Within transition-state theory on r2SCAN+rVV10, the reaction O-H* + HfCpCl3 → O-Hf(C5H5)Cl2* + HCl (HfCpCl3 = trichloro(cyclopentadienyl)hafnium) at a full inhibitor layer of (dimethylamino)trimethylsilane (bound by SiMe3(NMe2) + H* → SiC3H9* + C2H7N; 2.8 per nm²) on amorphous SiO2 with 4.1 OH per nm² (1.45 nm² cell, gas at 10 Pa) (remark: not checked against measurements; one patch of a glass that a learned potential made; the slab has a lower form; with estimated vibrations) is found to have a log10(r<sub>net</sub> / s⁻¹) per site at 150 °C, competing reactions neglected of -20.8, a log10(r<sub>net</sub> / s⁻¹) per site at 250 °C, competing reactions neglected of -17.4 and a log10(r<sub>net</sub> / s⁻¹) per site at 350 °C, competing reactions neglected of -15.0. The reaction Ru(tmm)(CO)3 → Ru(tmm)(CO)2* + CO* (Ru(tmm)(CO)3 = tricarbonyl(trimethylenemethane)ruthenium) at a full inhibitor layer of HCOOH (bound by HCOOH → CHO2* + ½ H2; 7.6 per nm²), less one molecule per cell, on clean (0001) surface of ruthenium (1.57 nm² surface unit cell, gas-phase pressure of 10 Pa) was studied in transition-state theory on optB88-vdW//r2SCAN+rVV10 (remark: not checked against measurements; from a constrained structure, not a true saddle; the inhibitors move aside, over an unknown barrier; the product can fall back, so it assumes a further step that takes 1 s; the top may be a constrained point on the way into the layer; with estimated vibrations), where its log10(r<sub>net</sub> / s⁻¹) per site at 150 °C, competing reactions neglected equals -9.6, its log10(r<sub>net</sub> / s⁻¹) per site at 250 °C, competing reactions neglected equals -10.5 and its log10(r<sub>net</sub> / s⁻¹) per site at 350 °C, competing reactions neglected equals -11.1. The reaction MoOF3* + H2 → MoHOF2* + HF on β-Si3N4(0001) with 6.0 OH and 6.0 NH per nm², carrying the product of O-H* + MoOF4 → O-MoOF3* + HF (1.50 nm² cell, gas at 10 Pa) was studied in transition-state theory on rev-vdW-DF2//r2SCAN+rVV10 (remark: not checked against measurements; the precursor's own reaction is doubtful; the slab has a lower form), where its log10(r<sub>net</sub> / s⁻¹) per site at 150 °C, competing reactions neglected equals -15.2, its log10(r<sub>net</sub> / s⁻¹) per site at 250 °C, competing reactions neglected equals -11.8, its log10(r<sub>net</sub> / s⁻¹) per site at 350 °C, competing reactions neglected equals -9.5 and its log10(r<sub>net</sub> / s⁻¹) per site at 450 °C, competing reactions neglected equals -7.9.